Computed values

Task: estimate the DFT (r2SCAN) result for Zr2SiO3 (space group P-6m2).
Answer: density of states within about 0.2 eV of the Fermi level 0.494 states/eV per atom

Q: What does DFT (PBE) give for Sn4Ge3Si5 (space group Cm) (remark: doubtful: the gap is so narrow that the bands may be crossed or inverted)?
A: The calculated smallest direct gap is 0.078 eV.

Q: What does rigid-ion Morse (force field) give for Sr2ZrSnO6 (space group I4/m) (remark: without LO-TO splitting)?
A: The highest zone-center phonon is 903 cm-1.

Task: estimate the DFT (PBE) result for YZr2Ni3Al3 (space group Imm2) (+2.4% biaxial strain in the (001) plane).
Answer: density of states within about 0.4 eV of the Fermi level 0.639 states/eV per atom and mean in-plane stress, positive in tension 4.264 GPa

Q: What does DFT (PBE) give for quartz (silica) (space group P3121) (+2% [0001] uniaxial strain, lateral dimensions fixed)?
A: The calculated band gap is 5.8 eV.
When unstrained SiO2 (quartz, P3121) is measured, the band gap is 9.0 eV (approximate).

Task: estimate the DFT (PBE) result for BaSrHf2O6 (space group P4/mmm) ((100) biaxial strain, ε = +2%) (remark: doubtful).
Answer: hole mass (harmonic mean over directions) 1.354 m_e

Task: estimate the r2SCAN+D3(BJ)-ATM result for LuNaSSe (space group I41md) (+1.5% uniaxial strain along [110]).
Answer: volume 22 Å³/atom

Q: What does MACE-MPA-0 (machine-learned potential) give for W6PtAl (space group Pm-3)?
A: The volume is 16 Å³/atom.

Q: What does DFT (PBE) give for VWO5 (space group I4mm) (under an applied pressure of 6 GPa)?
A: The volume is 16 Å³/atom.

Q: What does DFT (r2SCAN) give for YSc3InN5 (space group R3m)?
A: The formation energy is -1.7 eV/atom.

Task: estimate the DFT (LDA) result for CdAlS2Cl (space group P2/m) (under an applied pressure of 4.5 GPa).
Answer: electron effective mass 0.27 m_e

Task: estimate the DFT (r2SCAN) result for scandium niobate (space group P21) (lattice fixed to that of AlNbO4).
Answer: hole mass (harmonic mean over directions) 1.778 m_e